When RbPtSi (P4/nmm) is calculated with vdW-DF3-opt2, the net magnetic moment μ is 0.00 μ_B/atom.
We ran r2SCAN on BeNH (P4/nmm) and found that its net magnetic moment μ is 0.00 μ_B/atom.
We ran r2SCAN on Ca₂Pb₇F₁₈ (P4₂/mnm) and found that its net magnetic moment μ is 0.00 μ_B/atom.
We ran r2SCAN on ScZr₂Zn (P4/mmm) and found that its net magnetic moment μ is 0.00 μ_B/atom.
We ran r2SCAN+rVV10 on CaTe₂Br (P3̄m1) and found that its net magnetic moment μ is 0.00 μ_B/atom.
We ran r2SCAN+U on grattarolaite (Fe₃O₃(PO₄)) and found that its net magnetic moment μ is 0.00 μ_B/atom.
When Cs₂AgIrF₆ (Fm3̄m) is calculated with r2SCAN+rVV10, the net magnetic moment μ is 0.00 μ_B/atom.
When MgHg₂Se₂S (Cmc2₁) is calculated with PBE, the net magnetic moment μ is 0.00 μ_B/atom.
When β-SnF₂ is calculated with r2SCAN, the net magnetic moment μ is 0.00 μ_B/atom.
We ran r2SCAN+rVV10 on Mg3PbSe (R-3m) and found that its net magnetic moment μ is 0.00 μ_B/atom.
We ran r2SCAN+rVV10 on MgHgPO4 (P1) and found that its net magnetic moment μ is 0.00 μ_B/atom.
We ran r2SCAN on C14 CaAl2 (P63/mmc) and found that its net magnetic moment μ is 0.00 μ_B/atom.
When La₂ZnSb₄ (P4̄m2) is calculated with PBE, the net magnetic moment μ is 0.00 μ_B/atom.
We ran r2SCAN on Ti₂ReTc₅ (R3̄m) and found that its net magnetic moment μ is 0.00 μ_B/atom.
When Li4Mg2CS2 (P-3m1) is calculated with r2SCAN+rVV10, the net magnetic moment μ is 0.00 μ_B/atom.
We ran r2SCAN on FePS (P2₁/c) and found that its net magnetic moment μ is 0.00 μ_B/atom.
When TiSiS (I4/mmm) is calculated with r2SCAN (remark: the magnetic order is undecided), the net magnetic moment μ is 0.04 μ_B/atom.
When CaCu5-type ThFe₅ is calculated with r2SCAN, the net magnetic moment μ is 1.93 μ_B/atom.
When ordered MgSe₀.₇₅S₀.₂₅ (R3m) is calculated with r2SCAN+rVV10, the net magnetic moment μ is 0.00 μ_B/atom.
When AuGaTe₂ (I4̄2d) is calculated with PBEsol, the net magnetic moment μ is 0.00 μ_B/atom.
When SrAlO(BO3) (Pccn) is calculated with r2SCAN, the net magnetic moment μ is 0.00 μ_B/atom.
When NaTiO(PO₄) (Cc) is calculated with r2SCAN+rVV10, the net magnetic moment μ is 0.00 μ_B/atom.
We ran r2SCAN+rVV10 on Ge₃SbTe₄I (P3m1) and found that its net magnetic moment μ is 0.00 μ_B/atom.
When Tl₄BS₃I (Cm) is calculated with r2SCAN, the net magnetic moment μ is 0.00 μ_B/atom.